DFT results

Formula	System	Theory	Remark	Result
AlHI/θ-CuAl₂(001) (Al-terminated)	-	rev-vdW-DF2	-	net Bader charge of the adsorbate -0.64 e; ΔΦ (after minus before adsorption) at one adsorbate per 1.46 nm² 0.20 eV; largest harmonic frequency of the adsorbed species 1201 cm-1
Cu (111), bare	reaction HfCp(NMe2)3 → C11H22HfN3* + H* (by C-H scission; HfCp(NMe2)3 = (cyclopentadienyl)tris(dimethylamido)hafnium) at a full inhibitor layer of ethanethiol (bound by EtSH → C2H5S* + ½ H2; 6.1 per nm²), less one molecule per cell,, 1.48 nm² supercell	r2SCAN+rVV10	not checked against measurements; the inhibitors move aside, over an unknown barrier	energy of the transition state with respect to the separated reactants 0.84 eV; reaction barrier from the adsorbed state 1.62 eV; ΔE_TS = E_TS(with inhibitor) − E_TS(without inhibitor), best site on each surface 1.48 eV